DFT results

Within ωB97M-V/SMD//B3LYP-D4, the aqueous cleavage of the B-O bond of B(OH)2-OPO(OH)2 (a cluster model of borophosphosilicate glass) by acid hydrolysis with H3O⁺ (3 extra explicit H2O, [etchant] = 1 M, associative pathway) (remark: this method missed its lab check; probably too high, as the hydronium must stay beside the bond) is found to have a Gibbs free energy barrier at 25 °C (largest rise from the reactants or any preceding minimum) of 44.6 kJ/mol, a common logarithm of the transition-state theory (TST) rate per bond per second in 1 molar etchant at 25 °C of 5.0 and a log_10 of the per-bond second-order Eyring rate constant (M⁻¹ s⁻¹) at 25 °C in the dilute limit of 5.0. the aqueous cleavage of the Si-Si bond of Si(SiH3)3-SiH3 (a cluster model of silicon) by HF (3 further explicit waters, etchant at 1 mol/L, an alternative to the lowest path found, direct path with no adduct) was studied in LC-ωPBE-D3(BJ)/SMD//B3LYP-D4 (remark: this method missed its lab check), where its Gibbs free energy barrier at 25 °C (largest rise from the reactants or any preceding minimum) equals 163.0 kJ/mol. wet-chemical Si-Si bond oxidation by aqueous peracetic acid in a Si(SiH3)2(OH)-SiH3 cluster representing silicon (reactants plus 3 explicit H2O, etchant conc. 1 M, multistep oxidative route) was studied in ωB97M-V/C-PCM//B3LYP-D4 (remark: this method missed its lab check), where its Gibbs free energy barrier at 25 °C (largest rise from the reactants or any preceding minimum) equals 94.8 kJ/mol and its common logarithm of the transition-state theory (TST) rate per bond per second in 1 molar etchant at 25 °C equals -3.8. the aqueous cleavage of the Si-O bond of Si(OH)3-OAl(OH)3⁻ (a cluster model of a silicate of Al) by acid hydrolysis with H3O⁺ (3 extra explicit H2O, [etchant] = 1 M, associative pathway) was studied in r²SCAN-D4/SMD//B3LYP-D4 (remark: this method missed its lab check; the metal has fewer neighbors than in many solids, so may react far more easily than its film; the metal may hold too few waters; forms with a further bridge, which can be much lower, were left out), where its Gibbs free energy barrier at 25 °C (largest rise from the reactants or any preceding minimum) equals 79.1 kJ/mol and its common logarithm of the transition-state theory (TST) rate per bond per second in 1 molar etchant at 25 °C equals -1.1. Within ωB97M-V/SMD//B3LYP-D4, the aqueous cleavage of the Ge-O bond of Ge(GeH3)3-OH (a cluster model of germanium) by H2O2 (keeping its O-O bond) (3 additional explicit waters, etchant concentration 1 mol/L, direct mechanism with no adduct formation, alternative to the lowest-energy path located) (remark: this method missed its lab check) is found to have a Gibbs free energy barrier at 25 °C (largest rise from the reactants or any preceding minimum) of 107.0 kJ/mol. the aqueous cleavage of the Si-O bond of Si(OSi(OH)3)F2-OSi(OH)3 (a cluster model of SiO2) by H3PO4 (plus 3 explicit H2O, etchant conc. 1 M, proceeding associatively on a path other than the lowest found) was studied in ωB97M-V/SMD//B3LYP-D4 (remark: this method missed its lab check), where its Gibbs free energy barrier at 25 °C (largest rise from the reactants or any preceding minimum) equals 54.1 kJ/mol. Within PBE0-D3(BJ)/SMD//B3LYP-D4, the aqueous oxidation of the Si-Si bond of Si(SiH3)(SnH3)(OH)-SiH3 (a cluster model of SiGeSn) by peracetic acid (reactants plus 3 explicit H2O, etchant conc. 1 M, multistep oxidative route) (remark: this method missed its lab check) is found to have a Gibbs free energy barrier at 25 °C (largest rise from the reactants or any preceding minimum) of 69.1 kJ/mol and a common logarithm of the transition-state theory (TST) rate per bond per second in 1 molar etchant at 25 °C of 0.7. Within ωB97M-V/C-PCM//B3LYP-D4, the aqueous cleavage of the Hf-O bond of Hf(OH)3-OHf(OH)3 (a cluster model of HfO2) by HF2⁻ (2 further explicit waters, etchant at 1 mol/L, a path on which the metal first binds the new group) (remark: this method missed its lab check; the metal has fewer neighbors than in many solids, so may react far more easily than its film; the metal may hold too few waters; ωB97M-V's barriers on metals are below measured ones; forms with a further bridge, which can be much lower, were left out) is found to have a Gibbs free energy barrier at 25 °C (largest rise from the reactants or any preceding minimum) of 73.6 kJ/mol and a common logarithm of the transition-state theory (TST) rate per bond per second in 1 molar etchant at 25 °C of -0.1. Within r²SCAN-D4/SMD//B3LYP-D4, the oxidative reaction of H2O2 with the Si–H bond of Si(GeH3)(OH)2–H (a molecular model of SiGe) in aqueous medium (3 extra explicit H2O, [etchant] = 1 M, multistep oxidation, not the lowest path found) (remark: this method missed its lab check) is found to have a Gibbs free energy barrier at 25 °C (largest rise from the reactants or any preceding minimum) of 62.8 kJ/mol. the aqueous cleavage of the B-N bond of B(NH2)(OH)-NHB(NH2)2 (a cluster model of boron nitride) by HF with H3O⁺ (3 further explicit waters, etchant at 1 mol/L, its parts already together, associative path) was studied in LC-ωPBE-D3(BJ)/SMD//B3LYP-D4 (remark: this method missed its lab check; probably overstates the barrier, as another protonated group would leave first; rough, as its top isn't a saddle), where its Gibbs free energy barrier at 25 °C (largest rise from the reactants or any preceding minimum) equals 75.7 kJ/mol and its log10 of the Eyring rate constant per bond (s⁻¹) at 25 °C and 1 M preassociated etchant equals -0.5. Si nitride Si-N bond cleavage by HF + H3O⁺ (Si(OH)3-NHSiF3 cluster, water as solvent) (with 3 extra water molecules treated explicitly, 1 mol L⁻¹ preassembled etchant, via an associative pathway) was studied in LC-ωPBE-D3(BJ)/SMD//B3LYP-D4 (remark: this method missed its lab check; ωB97M-V's Si-N barriers are far below those from measured etch rates), where its Gibbs free energy barrier at 25 °C (largest rise from the reactants or any preceding minimum) equals 57.6 kJ/mol and its log10 of the Eyring rate constant per bond (s⁻¹) at 25 °C and 1 M preassociated etchant equals 2.7. the Si(OH)3-NH2 + H2O reaction in aqueous solution (Si–N cleavage, silicon nitride cluster model) (+3 explicit H2O, pure H2O, associative, not the lowest path found) was studied in ωB97M-V/SMD//B3LYP-D4 (remark: this method missed its lab check; ωB97M-V's Si-N barriers are far below those from measured etch rates), where its Gibbs free energy barrier at 25 °C (largest rise from the reactants or any preceding minimum) equals 58.5 kJ/mol. Within DLPNO-CCSD(T)/CBS//B3LYP-D4 plus ωB97M-V/SMD solvation, the cleavage of the Si–O bond by aqueous OH⁻ in the Si(OH)2F-OSi(OH)3 cluster model of SiO2 (3 extra explicit H2O, [etchant] = 1 M, associative pathway) (remark: this method missed its lab check) is found to have a Gibbs free energy barrier at 25 °C (largest rise from the reactants or any preceding minimum) of 44.3 kJ/mol and a common logarithm of the transition-state theory (TST) rate per bond per second in 1 molar etchant at 25 °C of 5.0. Within ωB97M-V/SMD//B3LYP-D4, the aqueous cleavage of the Si-N bond of Si(NH2)3-NH2 (a cluster model of silicon nitride) by HF with H3PO4 (3 further explicit waters, etchant at 1 mol/L, its parts already together, an alternative to the lowest path found, associative path) (remark: this method missed its lab check; ωB97M-V's Si-N barriers are far below those from measured etch rates) is found to have a Gibbs free energy barrier at 25 °C (largest rise from the reactants or any preceding minimum) of 108.0 kJ/mol. OH⁻-mediated Si–N bond breaking in the Si(NH2)3-NHSiF3 cluster model of silicon nitride in water (3 extra explicit H2O, [etchant] = 1 M, associative pathway) was studied in ωB97M-V/C-PCM//B3LYP-D4 (remark: this method missed its lab check; ωB97M-V's Si-N barriers are far below those from measured etch rates), where its Gibbs free energy barrier at 25 °C (largest rise from the reactants or any preceding minimum) equals 72.2 kJ/mol and its common logarithm of the transition-state theory (TST) rate per bond per second in 1 molar etchant at 25 °C equals 0.1. the aqueous cleavage of the Si-N bond of Si(NH2)F2-NHSiH3 (a cluster model of silicon nitride) by water (3 further explicit waters, in pure water, an alternative to the lowest path found, associative path) was studied in DLPNO-CCSD(T)/CBS//B3LYP-D4 plus ωB97M-V/SMD solvation (remark: this method missed its lab check; the vibrations don't confirm a saddle; ωB97M-V's Si-N barriers are far below those from measured etch rates), where its Gibbs free energy barrier at 25 °C (largest rise from the reactants or any preceding minimum) equals 81.1 kJ/mol. Within r²SCAN-D4/SMD//B3LYP-D4, the aqueous cleavage of the B-O bond of [B(OH)3-OSiH3]⁻ (a cluster model of borosilicate glass) by F⁻ (3 further explicit waters, etchant at 1 mol/L, dissociative path) (remark: this method missed its lab check; continuum solvation is poor at so high a charge) is found to have a Gibbs free energy barrier at 25 °C (largest rise from the reactants or any preceding minimum) of 47.3 kJ/mol and a common logarithm of the transition-state theory (TST) rate per bond per second in 1 molar etchant at 25 °C of 4.5. Within DLPNO-CCSD(T)/CBS//B3LYP-D4 plus ωB97M-V/SMD solvation, the Si-O bond-breaking step in wet etching of low-k SiCOH (modeled by the Si(CH3)2(OH)-OSiH3 cluster) by HF in water (3 extra explicit H2O, [etchant] = 1 M, associative pathway) (remark: this method missed its lab check) is found to have a Gibbs free energy barrier at 25 °C (largest rise from the reactants or any preceding minimum) of 93.3 kJ/mol and a common logarithm of the transition-state theory (TST) rate per bond per second in 1 molar etchant at 25 °C of -3.6. Within PBE0-D3(BJ)/SMD//B3LYP-D4, the breaking of the Ge-O bond in a cluster model of GeO2, GeF3-OGe(OH)3, on reaction with HCl in the aqueous phase (with 3 extra water molecules treated explicitly, 1 mol L⁻¹ preassembled etchant, via an associative pathway) (remark: this method missed its lab check) is found to have a Gibbs free energy barrier at 25 °C (largest rise from the reactants or any preceding minimum) of 22.9 kJ/mol and a log10 of the Eyring rate constant per bond (s⁻¹) at 25 °C and 1 M preassociated etchant of 8.8. Within ωB97M-V/C-PCM//B3LYP-D4, the aqueous cleavage of the Ge-Si bond of Ge(OSiH3)3-SiH3 (a cluster model of SiGe under its native oxide) by F⁻ (3 further explicit waters, etchant at 1 mol/L, associative path) (remark: this method missed its lab check; B3LYP-D4 and ωB97M-V disagree, so the saddle may be misplaced; ωB97M-V's barriers for Ge and SiGe are far above those from measured etch rates) is found to have a Gibbs free energy barrier at 25 °C (largest rise from the reactants or any preceding minimum) of 150.0 kJ/mol and a common logarithm of the transition-state theory (TST) rate per bond per second in 1 molar etchant at 25 °C of -13.5. the aqueous cleavage of the Si-C bond of Si(CH3)2(OH)-CH3 (a cluster model of a low-k organosilicate) by HF2⁻ (3 further explicit waters, etchant at 1 mol/L, direct path with no adduct) was studied in ωB97M-V/SMD//B3LYP-D4 (remark: this method missed its lab check; B3LYP-D4 and ωB97M-V disagree, so the saddle may be misplaced), where its Gibbs free energy barrier at 25 °C (largest rise from the reactants or any preceding minimum) equals 159.4 kJ/mol, its common logarithm of the transition-state theory (TST) rate per bond per second in 1 molar etchant at 25 °C equals -15.1 and its log_10 of the per-bond second-order Eyring rate constant (M⁻¹ s⁻¹) at 25 °C in the dilute limit equals -15.1. Si–O bond cleavage in SiH2(OSiH3)–OSiH3 (HSQ cluster model) by HF2⁻ in aqueous solution (3 extra explicit H2O, [etchant] = 1 M, associative pathway) was studied in LC-ωPBE-D3(BJ)/SMD//B3LYP-D4 (remark: this method missed its lab check), where its Gibbs free energy barrier at 25 °C (largest rise from the reactants or any preceding minimum) equals 49.3 kJ/mol and its common logarithm of the transition-state theory (TST) rate per bond per second in 1 molar etchant at 25 °C equals 4.2. the breaking of the Si–N linkage by the OH⁻ ion in water for hydrogen-rich nitride or polysilazane modeled as the SiH(NH2)2-NHSiH3 cluster (3 extra explicit H2O, [etchant] = 1 M, associative pathway) was studied in PBE0-D3(BJ)/SMD//B3LYP-D4 (remark: this method missed its lab check; ωB97M-V's Si-N barriers are far below those from measured etch rates), where its Gibbs free energy barrier at 25 °C (largest rise from the reactants or any preceding minimum) equals 56.3 kJ/mol and its common logarithm of the transition-state theory (TST) rate per bond per second in 1 molar etchant at 25 °C equals 2.9. Within DLPNO-CCSD(T)/CBS//B3LYP-D4 plus ωB97M-V/SMD solvation, the aqueous cleavage of the Si-Si bond of Si(SiH3)F2-SiH3 (a cluster model of silicon) by water (helped by F⁻) (3 further explicit waters, etchant at 1 mol/L, an alternative to the lowest path found, associative path) (remark: this method missed its lab check) is found to have a Gibbs free energy barrier at 25 °C (largest rise from the reactants or any preceding minimum) of 72.9 kJ/mol.